DFT results

According to B3PW91, Ga2In4AsSb5 (space group Pmm2) (remark: doubtful) has a theoretical min. direct gap of 0.489 eV.
According to DFT-PBEsol, ZrPtAl (space group P-62m) has a cell parameter a of 7.026 Å, a unit-cell parameter c of 3.675 Å, a mass density of 9.934 g/cm^3 and a mean nearest-neighbor separation of 2.672 Å.